Calculated properties

When a single B atom adsorbed on Pd(111) is calculated with PBEsol, the shortest distance to an Pd atom at the most stable adsorption site is 1.92 Å, the adatom height at the lowest-energy site, relative to the outermost atom of the clean surface is 1.00 Å, the Bader charge at the lowest-energy site is 0.62 e, the abs(μ_spin) on the adatom (Hirshfeld, lowest site) is 0.00 μB and the energy in the hcp hollow less that in the fcc hollow is -0.067 eV.